Computed values

At the PBEsol+SOC level, PrCuSb2(100) surface (P4/nmm) (4.3 Å thin film) shows a net spin moment of 0.59 μB/atom.
According to r2SCAN+SOC, CoNi4 (I4/m) has a net spin moment of 0.94 μB/atom.
According to r2SCAN+rVV10, a 2D form of Ta2NiS4 (P-3m1) (2L) (remark: doubtful: differences from other cells or methods may come from unequal k-meshes, smearings or other settings) has a net spin moment of 0.18 μB/atom.
At the SOGGA level, U2SbN2 (I4/mmm) shows a net spin moment of 0.60 μB/atom.
At the LDA level, MnBiS2Cl(010) surface (Pnma) (3.8 Å thin film) (remark: not the ground state) shows a net spin moment of 1.00 μB/atom.
According to r2SCAN, UAuSn(11-20) surface (P6_3/mmc) (5.0 Å thin film) has a net spin moment of 1.09 μB/atom.
At the r2SCAN level, Ni2MnGa(100) surface (I4/mmm) (7.5 Å thin film) shows a net spin moment of 1.17 μB/atom.
In the lab, CrPt3 (Pm-3m) shows a saturation moment per atom of 0.545 μB (Cu3Au type, 0 K, ordered state). At the HSE06 level, L12 CrPt3 (Pm-3m) shows a net spin moment of 0.66 μB/atom.